Calculated properties

hydroxylated α-Al2O3(0001) (15.3 bridging OH/nm²), band of the O-H stretch of weakly hydrogen-bonded OH bonded to two Al (one mode per cell) at the reacting site after the step O-H* + Hf(MeCp)2Me(OMe) → O-Hf(MeCp)2(OMe)* + CH4, cell area 1.4 nm²; r²SCAN+rVV10 (remark: such values missed their lab check in r2SCAN+rVV10; the product may have lower forms); vibrational frequency in the harmonic approximation: 3798 cm-1; harmonic band position after H → D exchange: 2762 cm-1
one N2 molecule on free-standing monolayer 1H-MoS2 with a vacancy of one Mo and all its six S neighbours, in its physisorption well; r²SCAN+rVV10 (remark: the molecule can also react with the sheet); center-of-mass distance from the midplane of the sheet: 3.54 Å; in-plane distance from the molecule's centre of mass to the defect centre: 0.29 Å; tilt of the molecule's axis away from the membrane normal: 34 deg; q_Bader(molecule): -0.02 e; nearest N–S distance (N in the molecule, S in the sheet): 3.70 Å; nearest N–Mo distance (N in the molecule, Mo in the sheet): 4.35 Å
m-zirconium dioxide, selenium-on-oxygen substitution, O site with 3 Zr ligands, mean bond length 2.09 Å, net spin moment 0 μB when the charge is 0 and 1 μB when it is -1; DFT-HSE06; E(0/1-) - E_VBM: 5.05 eV; E_CBM - E(0/1-): 0.24 eV
monoclinic HfO2 in P21/c, Sn on Hf's site next to W on Hf's site, charge +1, spin 1/2, about C1 symmetry; PBEsol on HSE06 geometries; combined contribution of all hafnium atoms to the net spin magnetisation: 0.06 electrons; combined contribution of all oxygen atoms to the net spin magnetisation: 0.26 electrons; combined contribution of all tin atoms to the net spin magnetisation: 0.00 electrons; combined contribution of all tungsten atoms to the net spin magnetisation: 0.68 electrons
initially bare Si(100), with buckled dimers (p(2×2)), after adsorbing 3.4 I per nm², reaction I(g) → I(surface), 1.18 nm² cell; r²SCAN+rVV10 (remark: this method missed its lab check on metals); mean reaction energy between zero coverage and this coverage: -3.08 eV
CH3C(C)O* dissociation to CH3CC* + O* on the Si-terminated (011) surface of MnP-type RhSi, axes ordered b < a < c, with a precoverage of 15.2 Si per nm², surface cell area 1.58 nm²; harmonic transition-state theory on rev-vdW-DF2 (remark: this method missed its lab check on clean surfaces' barriers; the surface itself rearranges; the barrier may be too high, as the path starts above the reactants' lowest state); log10 of the forward rate constant in s⁻¹ at 200 °C: 0.0; log10 of the forward rate constant in s⁻¹ at 300 °C: 2.2; log10 of the forward rate constant in s⁻¹ at 400 °C: 3.7
aqueous conversion of [WF3(OH)2(H2O)]⁻ (octahedral, triplet) to [WOF3(H2O)2]⁻ (octahedral, singlet), balanced with H2O(l); PBE0-D3(BJ)/SMD//B3LYP-D4 with no outer waters (remark: not checked against measurements; a species may have a lower form); standard ΔG at 25 °C: 63.8 kJ/mol
amorphous Ga2O3 (a-Ga2O3), O atom (neighbours Ga at 1.78 Å (which has 4 O), Ga at 1.82 Å (4 O); 2.41 Å from the defect) at interstitial H (charge -1; as H on metal; nearest metals Ga at 1.6 Å, Ga at 1.8 Å, Ga at 2.8 Å, Ga at 2.9 Å and Ga at 3.0 Å); r²SCAN ΔSCF (remark: not checked against measurements; a learned potential made the glass; usually not the lowest form at this charge; without the cell's charged background, about 0.2 eV higher per unit of positive charge); O 1s chemical shift in binding energy, referenced to the average of all O sites in the defect-free film: -1.08 eV
Hf0.5Zr0.5O2 with the monoclinic P21/c structure and dual cation substitution by Sr (6.25%) and Ta (12.5%), fully relaxed, single Hf13Zr13Ta4Sr2O64 SQS; DFT-HSE06; mean static dielectric constant at fixed strain: 20.0; smallest principal component of the clamped static dielectric tensor: 16.0; second-largest principal static permittivity at constant strain: 21.3; maximum principal value of the clamped static dielectric tensor (constant strain): 22.5
InSb (110) surface, otherwise clean, reaction C2H5* → H* + C2H4(g) (β-hydride elimination; the group's β H atom goes to a surface Sb atom that is three or more bonds from its site) at two bonded surface atoms (In-C2H5 and bare Sb), 1.80 nm² surface cell; RPBE//r²SCAN+rVV10 (remark: not checked against measurements); E_des (product): -0.36 eV
wurtzite AlN in P63mc, Y on Al's site next to Zr on Al's site, charge -1, spin 1, about Cs symmetry, nucleus: Al with 4 N at 1.80 to 1.92 Å, 3.23 Å from the atom with the most spin, mean of 2 alike; DFT-HSE06 (remark: sensitive to the k-mesh; the isotropic part lacks core polarization); principal ²⁷Al hyperfine coupling of smallest magnitude: 8.14 MHz; principal ²⁷Al hyperfine coupling of second-largest magnitude: 9.03 MHz; largest-magnitude principal component of A(²⁷Al): 10.4 MHz
single O vacancy near where HfO2 meets the Ga-terminated (001) face of GaAs, 5.7 Å into the amorphous HfO2 from interface 2, the lower cation-terminated (001) face of GaAs against HfO2, at a site bonded to 3 Hf, Fermi level at the VBM of GaAs, against O2 molecules; DFT-r2SCAN (remark: one site in one model; not checked against measurements); E^f (q = 0): 6.86 eV
diamond-cubic germanium in Fd-3m, copper at a substitutional site, at the measured lattice, charge -2, spin 1/2, about Cs symmetry, nucleus: Cu with 4 Ge at 2.30 to 2.35 Å, part of the defect, 2.35 Å from the atom with the most spin; DFT-HSE06 (remark: transition-metal guests' couplings missed their lab check; probably depends on the cell's size; sensitive to the k-mesh; much of the isotropic part may be the PAW potential's error; rough, as it's sensitive to the k-mesh; the orbital term is left out, and may be large); ⁶³Cu HFC principal component of least magnitude: -65.1 MHz; intermediate-magnitude principal value of the ⁶³Cu hyperfine tensor: 67.0 MHz; largest-magnitude principal ⁶³Cu HFCC: -119 MHz; A_iso^core(⁶³Cu): -20.7 MHz
hydroxylated wurtzite ZnO(0001) surface with 5.6 OH per nm² in bridge sites, Cl atom (in Cl4Ta; bonded to Ta, and to Zn of the surface) of reacted TaCl5 (split into Cl4Ta (on O and Zn) and Cl (on Zn)), at a coverage of 0.92/nm²; r²SCAN ΔSCF on r²SCAN+rVV10 geometries (remark: its lab check passed, but had no case like this; the slab has an unscreened polarization field; the slab's own field lowers the top's lines by roughly 0.2 eV against the substrate's; other products may be lower); Cl 2p3/2 core-level binding energy (CLBE, from the surface's pre-adsorption vacuum level, aligned to one measured peak): 201.80 eV
anatase (titania), cobalt-on-titanium substitution, N↑ − N↓ equivalent to 3 μB at q = 0 and 4 μB at q = -1, higher-lying local minimum at q = 0; HSE06 + one-dimensional multiphonon theory (remark: the same atoms are lower as another defect; a lower electronic state was found; other routes probably dominate; depends on where the coupling is taken; such values missed their lab check badly, and real capture can be far faster); direct multiphonon electron capture cross-section at 300 K, charge state 0: 1.4e-22 cm²; direct multiphonon electron capture cross-section at 150 K, charge state 0: 4.3e-23 cm²; direct multiphonon electron capture cross-section at 450 K, charge state 0: 6.6e-22 cm²; electron capture coefficient Cn at 300 K by direct multiphonon capture, initial charge state 0: 1.8e-15 cm³/s; apparent activation energy for thermally activated electron capture, from σn(T) near 300 K, capture at charge 0: 0.08 eV
α-cristobalite SiO2(101) with 4.9 single silanols per nm², band of the O-H stretch of weakly hydrogen-bonded OH bonded to Si (the higher in wavenumber of 2 such; 2 modes per cell) at the reacting site before the step O-H* + Si(nPr)Cl3 → O-SiCl3* + C3H8, 1.6 nm² cell; r²SCAN+rVV10; average interatomic distance in the bonds that stretch: 0.964 Å; bond-projected interatomic force constant in Cartesian coordinates: 48.9 eV/Å²; dHB(H···O): 2.55 Å